Calculated properties

Formula, Space group, Case, measured, Theory, Remark, Result
Cd4HfSnO8, "P2/m, monoclinic", at 7.5 GPa, -, DFT (PBEsol), doubtful, directionally averaged hole effective mass (harmonic mean) 1.706 m₀
In2GaAlO6, "P-6m2, hexagonal", -, -, DFT (PBEsol), doubtful, directionally averaged hole effective mass (harmonic mean) 1.808 m₀
Ga5YN6, "Cm, monoclinic", -, -, vdW-DF-C09, -, directionally averaged hole effective mass (harmonic mean) 1.408 m₀
LiAsP3O10H, C2, -, -, DFT (r2SCAN), -, directionally averaged hole effective mass (harmonic mean) 1.193 m₀
AlGa3O6, "Cm, monoclinic", "+2% [001] uniaxial strain, lateral dimensions fixed", -, DFT (PBE), -, directionally averaged hole effective mass (harmonic mean) 3.464 m₀; elastic strain energy 3.821 meV per atom; tension-positive uniaxial stress 6.127 GPa
ferroelectric LiTaO3, -, -1.2% equibiaxial strain in (0001), -, DFT (PBE), doubtful, directionally averaged hole effective mass (harmonic mean) 1.739 m₀
YScTi2O7, "C2, monoclinic", "+2% [100] uniaxial strain, lateral dimensions fixed", -, DFT (PBEsol), -, directionally averaged hole effective mass (harmonic mean) 1.732 m₀; elastic strain energy 3.597 meV per atom; tension-positive uniaxial stress 4.460 GPa
In3AlN4, "Pm, monoclinic", -0.75% equibiaxial strain in (100), -, DFT (PBEsol), -, directionally averaged hole effective mass (harmonic mean) 0.160 m₀; elastic strain energy 1.618 meV per atom; average of the two in-plane principal stresses (tension taken as positive) -2.215 GPa
BaMg2P2, "P-3m1, trigonal", +0.75% equibiaxial strain in (0001), -, DFT (r2SCAN), -, directionally averaged hole effective mass (harmonic mean) 0.373 m₀
Sn2SeTe, -, sheet, -, DFT (PBEsol), -, directionally averaged hole effective mass (harmonic mean) 0.065 m₀
zinc-blende AlSb, -, -, "hole mass 0.4 m_e (zincblende, 300 K)", PBE+D3(BJ), -, directionally averaged hole effective mass (harmonic mean) 0.181 m₀
TiZr2SiO8, Cmm2, -, -, PBE+U, -, directionally averaged hole effective mass (harmonic mean) 2.427 m₀
Al2TeSe, -, sheet, -, DFT (r2SCAN), -, directionally averaged hole effective mass (harmonic mean) 0.253 m₀; average two-dimensional elastic modulus E_2D 68.16 N/m
Zn2SSe, "P3m1, trigonal", -4.5% equibiaxial strain in (0001), -, MS2, -, directionally averaged hole effective mass (harmonic mean) 0.356 m₀
PbF2, "P41212, tetragonal", -, -, DFT (r2SCAN), -, directionally averaged hole effective mass (harmonic mean) 2.757 m₀
Ruddlesden–Popper Sr3Ti2O7, "I4/mmm, tetragonal", -, -, DFT (PBE), -, directionally averaged hole effective mass (harmonic mean) 1.413 m₀
wurtzite CdSe, -, at 6 GPa, "CdSe (wurtzite, P63mc) at ambient pressure: hole mass 0.63 m_e (density-of-states, valence band v1)", DFT (LDA), -, directionally averaged hole effective mass (harmonic mean) 0.158 m₀
NaLiNb2O6, R3, -3% uniaxial strain along [0001], -, DFT (PBE), -, directionally averaged hole effective mass (harmonic mean) 2.931 m₀; elastic strain energy 5.837 meV per atom; tension-positive uniaxial stress -5.050 GPa
Li2MnV3O8, "R3m, rhombohedral", -0.5% uniaxial strain parallel to [0001], -, revTPSS, -, directionally averaged hole effective mass (harmonic mean) 2.326 m₀; highest spin moment of any atom 4.206 μB
Mg6ZnO7, "C2/m, monoclinic", -, -, DFT (PBE), -, directionally averaged hole effective mass (harmonic mean) 1.348 m₀
rhombohedral double perovskite Ba2BiTaO6, -, +2% uniaxial strain parallel to [0001], -, DFT (PBEsol), -, directionally averaged hole effective mass (harmonic mean) 0.400 m₀; elastic strain energy 2.286 meV per atom; tension-positive uniaxial stress 2.409 GPa
cubic SrSnO3, -, +1% uniaxial strain parallel to [111], -, DFT (PBE), doubtful, directionally averaged hole effective mass (harmonic mean) 1.032 m₀
GaAlAsSb, "P3m1, trigonal", -1% equibiaxial strain in (0001), -, SCAN, -, directionally averaged hole effective mass (harmonic mean) 0.157 m₀
YAl2N3, "Cmc21, orthorhombic", -, -, DFT (PBE), -, directionally averaged hole effective mass (harmonic mean) 1.291 m₀
MgCdZnO3, "P3m1, trigonal", "(0001) plane strained biaxially by -3%, remaining dimensions unchanged", -, DFT (PBEsol), -, directionally averaged hole effective mass (harmonic mean) 1.005 m₀; average of the two in-plane principal stresses (tension taken as positive) -12.70 GPa
YCl3, -, sheet, -, DFT (PBE), doubtful, directionally averaged hole effective mass (harmonic mean) 3.508 m₀
Cd4S3Te, "Amm2, orthorhombic", -, -, DFT (PBE), doubtful: the gap is so narrow that the bands may be inverted, directionally averaged hole effective mass (harmonic mean) 0.172 m₀
Hf2ZrS5Se, "P3m1, trigonal", -, -, PBE+D3(BJ), -, directionally averaged hole effective mass (harmonic mean) 0.306 m₀
TaNb2VO10, "P-4, tetragonal", -1.2% equibiaxial strain in (001), -, DFT (PBEsol), doubtful, directionally averaged hole effective mass (harmonic mean) 1.736 m₀
BaCdMoWO8, "I-4, tetragonal", -, -, DFT (PBEsol), doubtful, directionally averaged hole effective mass (harmonic mean) 2.063 m₀
Ba2HgO3, "C2/c, monoclinic", -, -, DFT (PBEsol), doubtful, directionally averaged hole effective mass (harmonic mean) 2.077 m₀
Rb2AgPO4, "P21/m, monoclinic", -, -, DFT (PBEsol), doubtful, directionally averaged hole effective mass (harmonic mean) 2.144 m₀